DFT results

| formula | space group | method | calculated band gap [eV] |
|---|---|---|---|
| cubic thallium(I) hydroxide | No. 198 | DD-r2SCANH with spin-orbit coupling | 3.64 |
| orthorhombic antimony(III) oxyfluoride | No. 19 | G0W0 with spin-orbit coupling | 5.56 |